Computed values

According to PET-OMAD-S (machine-learned potential), Li2SiS2Se (Imm2) has a formation energy of -1.00 eV per atom.

According to PBEsol, NiHgC6N6 (Fm-3m) has a conduction-band effective mass of 1.46 m0.